DFT results

Q: What does DFT-PBEsol give for Pd2CuSn4 (R-3m) (ε_biax = +3% in the (11-20) plane)?
A: The V/N is 21 Å³/atom.